| Formula | Space group | Method | G [GPa] | Young's modulus of elasticity [GPa] |
|---|---|---|---|---|
| tetragonal Nb$_4$N$_5$ | I4/m | r²SCAN | 172 | 431 |
| monoclinic Cu$_2$ZnSiTeSe$_3$ | Cm | r²SCAN+rVV10 | 30 | 79 |